Calculated properties

With LAK on r2SCAN geometries, we obtain for an O atom (bonded to 1 In and 3 Ga; to 1 In and 2 Ga without the defect; 3.01 Å from the defect) at an O vacancy holding one H (charge +1; as H on metal; the missing O was bonded to 3 Ga; nearest metals Ga at 1.8 Å, Ga at 2.3 Å, Ga at 2.8 Å, Ga at 3.0 Å and Ga at 3.1 Å) in amorphous In-Ga-Zn-O (In:Ga:Zn = 1:4:1) (remark: such values missed their lab check; a learned potential made the glass) a C_Q (e²qQ/h) of ¹⁷O of 4.71 MHz.